[r2SCAN+rVV10 with HSE06 band edges] rhombohedral MoS₂, indium-on-molybdenum substitution (remark: a charge may not be stable; this method missed its lab check): lowest charge state that is stable = -3 e
[r2SCAN+rVV10] 5-layer stack of InSe in AbbA BccB AbbA BccB AbbA stacking, stacking notation starts at the bottom, capitals mark anions (remark: not checked against measurements): conduction band edge at Γ with respect to the vacuum level above the slab = -4.578 eV, proportion of the conduction-band-edge state localised in layer 1 from the bottom = 14 %, proportion of the conduction-band-edge state localised in layer 2 from the bottom = 23 %, proportion of the conduction-band-edge state localised in layer 3 from the bottom = 26 %, proportion of the conduction-band-edge state localised in layer 4 from the bottom = 23 %, proportion of the conduction-band-edge state localised in layer 5 from the bottom = 14 %
[HSE06] beta-Si₃N₄, manganese-on-silicon substitution, charge -1, spin 2, about Cs symmetry, nucleus: N with 2 Si at 1.69 Å and 1 Mn at 1.89 Å, 1.89 Å from the atom with the most spin: nitrogen-14 hyperfine interaction tensor eigenvalue closest to zero = -1.13 MHz, ¹⁴N HFC principal value Aii (second largest in magnitude) = 1.21 MHz, ¹⁴N HFC tensor principal value of greatest magnitude = -2.28 MHz, core-polarization contribution to the ¹⁴N isotropic hyperfine coupling constant = -0.28 MHz
[PBEsol] Mg-alloyed BaTiO₃ perovskite with 1 Mg on the Ba sublattice per 8 formula units, P4mm symmetry, under stress-free conditions (remark: not checked against measurements): minimum Γ-point optical phonon wavenumber (40-atom cell, without LO/TO splitting) = 85 cm-1, Gamma-point frequency of the top optical branch (40-atom cell, nonanalytic term omitted) = 786 cm-1
[r2SCAN] low-density a-InGaZnO₄ model with ρ = 5.53 g·cm⁻³, O atom (bonded to 1 In and 2 Ga; 3.42 Å from the defect) at an O vacancy holding one H (charge -1; as H on metal; the missing O was bonded to 1 Ga and 2 Zn; nearest metals Ga at 1.8 Å, Zn at 2.1 Å, Zn at 2.6 Å, In at 2.9 Å and Ga at 3.1 Å) (remark: not checked against measurements; a learned potential made the glass; the structure isn't a minimum in HSE06; it may ionize in a larger cell; metals trap two of the electrons, and in HSE06 such forms are almost never as stable as charge +1; includes a lasting rearrangement of the glass; without the cell's charged background, about 0.2 eV higher per unit of positive charge; with the core hole its sign may differ): initial-state O 1s core-level binding energy shift relative to the O average in the defect-free film = -0.04 eV, initial-state O 1s core-level shift (CLS) from the same atom's binding energy in the pristine structure = -0.35 eV
[r2SCAN+rVV10] m-Hf₀.₅Zr₀.₅O₂ (111) slab in vacuum (P21/c, 3 cation layers), alternating Hf and Zr planes, in-plane lattice parameters relaxed, as-cut areas used, clean surfaces (remark: the same calculation in HSE06 missed its lab check; the k-mesh can miss a band edge): IP (bulk VBM, average of both sides) = 7.29 eV
[RPBE] diffusion of the Al self-interstitial along the coincidence interface of Al-terminated θ-CuAl2(001) with O-terminated α-quartz SiO2(0001), near-coincidence 3:5 cell, rotated through 15°, SiO₂ layer under 3.5% and -0.4% in-plane strain (remark: the same calculation in r2SCAN missed its lab check; an idealized interface; the defect's lowest form includes an antisite, and might come apart): ΔE_seg (reference: same defect in bulk CuAl₂, negative = segregation favored) = -1.08 eV
[ωB97M-V/SMD//B3LYP-D4] the second intermediate in the aqueous cleavage of the Si-N bond of Si(NHSiH3)(OSiH3)(OH)-NHSiH3 (a cluster model of silicon oxynitride) by water, 3 further explicit waters, in pure water, associative path; at this point: adduct: Wiberg bond order between the central Si and the leaving N = 0.35, intrinsic atomic orbital partial charge on the central silicon atom = 1.80 e, q_IAO(leaving N) = -0.93 e